Task: estimate the HSE06 ΔSCF result for an O atom (bonded to 3 Hf at 2.05 to 2.19 Å; 5.0 Å from the defect's centre; 4.3 Å into the amorphous HfO2 from the interface) at an O vacancy (charge +2; 1.7 Å into the amorphous HfO2 from the interface) in a stack of amorphous HfO2 on amorphous Al2O3 (remark: atoms' shifts narrowly missed their lab check; one small model of the interface; includes a wider rearrangement of the stack).
Answer: O 1s core-electron binding energy shift (ΔCEBE), zeroed at the interior average of the amorphous HfO2 film without the defect 0.79 eV

Task: estimate the RPBE ΔSCF on r2SCAN+rVV10 geometries result for an O atom (bonded to C, and to W of the surface) of intact adsorbed CO on pristine W(110) (areal coverage of 0.88 per square nanometer) (remark: not checked against measurements).
Answer: O 1s XPS chemical shift referenced to O bonded to C in the free CO molecule after addition of the adsorbate-free surface's work function -6.86 eV

Q: What does LAK ΔSCF on r2SCAN geometries give for an O atom (neighbours Zn at 1.94 Å (which has 4 O), Zn at 1.96 Å (4 O), Zn at 1.96 Å (4 O), In at 2.28 Å (6 O); 3.84 Å from the defect) at an O vacancy holding one H (charge +1; as H on metal; the missing O was bonded to 2 In and 2 Zn; nearest metals Zn at 2.0 Å, In at 2.2 Å, Zn at 2.2 Å, In at 2.3 Å and Ga at 3.7 Å) in a-In–Ga–Zn–O with cation ratio In:Ga:Zn = 5:1:6 (remark: not checked against measurements; a learned potential made the glass; without the cell's charged background, about 0.2 eV higher per unit of positive charge)?
A: The O 1s core-level shift (CLS) from the mean O binding energy in the pristine film is -0.16 eV.

Q: What does r2SCAN ΔSCF give for a native oxygen interstitial in cubic Y2O3 (charge 0, atom: O with 1 O at 1.48 Å and 3 Y at 2.21 to 2.43 Å, part of the defect) (remark: such values missed their lab check)?
A: The binding-energy shift of the O 1s photoemission peak from its position in the defect-free material is 2.72 eV, the initial-state component of the oxygen 1s XPS chemical shift, referenced to the defect-free host is 2.44 eV and the final-state contribution to the O 1s core-level shift relative to the perfect crystal is 0.28 eV.

Q: What does LAK ΔSCF on r2SCAN geometries give for an O atom (bonded to 4 Al at 1.79 to 2.13 Å; 3.4 Å into the amorphous Al2O3 from the electrode's outer plane) in a stack of Mo(110)–amorphous Al2O3–Mo(110) junction with O added at an areal density of 6.2 nm⁻² (remark: atoms' shifts narrowly missed their lab check; one small model of the interface; the stack has a lower, rebuilt form; the shift's zero is unsure by a few tenths of an eV)?
A: The core-level shift (CLS) of O 1s from its mean binding energy in amorphous Al2O3 between 3 and 5.5 Å from the metal is 0.30 eV.

Q: What does HSE06 ΔSCF on r2SCAN+rVV10 geometries give for an O atom (in C6H17HfN2O; bonded to H and Hf, and to Hf of the surface) of the adsorbed product of the step O-Hf(NEtMe)3* + H2O → O-Hf(NEtMe)2(OH)* + HNEtMe (earlier: Hf(NEtMe)4 binds at O-H and loses NEtMe as HNEtMe) on OH-terminated m-HfO2(-111) (terminal OH: 2.3 nm⁻², bridging OH: 2.3 nm⁻²) (areal coverage of 0.76 per square nanometer) (remark: not checked against measurements; the product may have lower forms)?
A: The O 1s core-level shift with respect to O bound to 2 H atoms in gaseous H2O is -2.57 eV.

Q: What does r2SCAN ΔSCF on r2SCAN+rVV10 geometries give for an O atom (bonded to H and C; accepting an H bond from O, donating an H bond to O) of intact adsorbed HCOOH on a-InGaZnO4 (6.9 OH/nm²) (areal coverage of 0.86 per square nanometer) (remark: not checked against measurements; one small patch, and a learned potential made the glass; the surface is metastable, as it has a lower form)?
A: The O 1s binding energy shift relative to O bonded to H and C in gas-phase HCOOH is -2.51 eV, the initial-state part of the O 1s shift (relative to O bonded to H and C in gaseous HCOOH) is -0.49 eV and the final-state (screening) part of the O 1s shift (relative to O bonded to H and C in gaseous HCOOH) is -2.02 eV.

Task: estimate the r2SCAN ΔSCF result for an O atom (neighbours In at 2.07 Å (which has 5 O), In at 2.12 Å (6 O), In at 2.23 Å (5 O), In at 2.28 Å (5 O); 2.43 Å from the defect) at an O vacancy (charge +2; the missing O was bonded to 3 In; nearest metals In at 2.1 Å, In at 2.4 Å, In at 2.5 Å, Ga at 3.1 Å and Zn at 3.5 Å) in a-In–Ga–Zn–O with cation ratio In:Ga:Zn = 5:1:3 (remark: not checked against measurements; a learned potential made the glass; without the cell's charged background, about 0.2 eV higher per unit of positive charge).
Answer: O 1s core-level shift (CLS) from the mean O binding energy in the pristine film 0.28 eV

Q: What does LAK ΔSCF on r2SCAN geometries give for an O atom (bonded to 1 Ti at 1.81 Å and 1 Hf at 1.97 Å with an angle of 122°; 2.5 Å from the defect's centre; 1.9 Å into the monoclinic HfO2(010) from the electrode's outer plane) at interstitial F (2.6 Å into the monoclinic HfO2(010) from the electrode's outer plane) in a stack of monoclinic HfO2(010) between TiN(001) electrodes with 3.7 more O per nm² (remark: atoms' shifts narrowly missed their lab check; one small model of the interface; includes a wider rearrangement of the stack; the shift's zero is unsure by a few tenths of an eV)?
A: The BE(O 1s) − mean BE(O 1s in defect-free monoclinic HfO2(010), 3–5.5 Å from the metal) is -1.04 eV.

Q: What does r2SCAN ΔSCF on r2SCAN+rVV10 geometries give for an O atom (in a molecule with no bond to the surface; bonded to H and C; donating an H bond to O) of intact adsorbed tBuCOOH on a-SiO2 (4.1 OH/nm²) (areal coverage of 0.69 per square nanometer) (remark: not checked against measurements; one small patch, and a learned potential made the glass; the surface is metastable, as it has a lower form)?
A: The core-level O 1s binding-energy shift (relative to O bonded to H and C in gaseous tBuCOOH) is -0.36 eV, the initial-state part of the O 1s shift (relative to O bonded to H and C in gaseous tBuCOOH) is 0.61 eV and the final-state (screening) part of the O 1s shift (relative to O bonded to H and C in gaseous tBuCOOH) is -0.97 eV.

Q: What does PBEsol ΔSCF on r2SCAN geometries give for Ge on Hf's site in HfSiO4 (I41/amd) (charge 0, atom: O with 1 Si at 1.60 Å and 1 Hf at 2.02 Å, 2.7 Å from the defect) (remark: such values missed their lab check)?
A: The binding-energy shift of the O 1s photoemission peak from its position in the defect-free material is -0.75 eV.

Task: estimate the HSE06 ΔSCF on r2SCAN+rVV10 geometries result for an O atom (in C6H15O3Ti; bonded to C and Ti, and to Ti of the surface) of the adsorbed product of the step O-Ti(OiPr)3* + H2O → O-Ti(OH)(OiPr)2* + iPrOH (earlier: Ti(OiPr)4 binds at O-H and loses OiPr as iPrOH) on hydroxylated (001) face of anatase-phase TiO2 bearing 4.7 terminal OH groups per square nanometer (areal coverage of 0.78 per square nanometer) (remark: not checked against measurements; the real surface's full reconstruction is left out; the product may have lower forms).
Answer: core-level O 1s binding-energy shift (relative to O bonded to C and Ti in gaseous Ti(OiPr)4) 0.28 eV

Task: estimate the LAK ΔSCF on r2SCAN geometries result for an O atom (of a hydroxyl; neighbours Zn at 2.00 Å (which has 4 O), Zn at 2.06 Å (4 O), In at 2.26 Å (5 O); H at 1.000 Å; 1.0 Å from the defect) at interstitial H (charge +1; as a hydroxyl; nearest metals Zn at 2.5 Å, In at 2.5 Å, Ga at 2.5 Å, Zn at 2.6 Å and In at 2.7 Å) in a-In–Ga–Zn–O with cation ratio In:Ga:Zn = 1:3:2 (remark: a learned potential made the glass; without the cell's charged background, about 0.2 eV higher per unit of positive charge).
Answer: O 1s core-level shift (CLS) from the mean O binding energy in the pristine film 1.25 eV

Task: estimate the r2SCAN ΔSCF on HSE06 geometries result for an O atom (bonded to 2 Si at 1.60 Å with an angle of 163°; 5.5 Å from the defect's centre; 3.6 Å into the amorphous SiO2 from the interface) at interstitial H (charge +1; 4.8 Å into the amorphous SiO2 from the interface) in a stack of SiO2/Si(001) stack (structure 3) (remark: atoms' shifts narrowly missed their lab check; one small model of the interface).
Answer: change in the same atom's O 1s binding energy on introducing the defect 0.54 eV

Q: What does HSE06 ΔSCF on r2SCAN geometries give for an oxygen substitutional in Ge-I (at the measured lattice, charge -2, atom: O with 2 Ge at 1.82 to 1.83 Å, part of the defect) (remark: such values missed their lab check; one k-point can split like atoms by about 0.3 eV)?
A: The ΔEB(O 1s) relative to O_i (q = 0) is -0.44 eV.

Task: estimate the r2SCAN ΔSCF result for an O atom (neighbours Ga at 1.86 Å (which has 4 O), Ga at 1.90 Å (4 O), Ga at 1.92 Å (4 O); 2.61 Å from the defect) at an O vacancy (charge 0; the missing O was bonded to 2 In and 1 Ga; nearest metals In at 1.6 Å, In at 1.8 Å, Ga at 2.2 Å, Ga at 3.6 Å and Ga at 3.7 Å) in amorphous In-Ga oxide (In:Ga = 1:1) (remark: not checked against measurements; a learned potential made the glass).
Answer: O 1s core-level shift (CLS) from the mean O binding energy in the pristine film 1.20 eV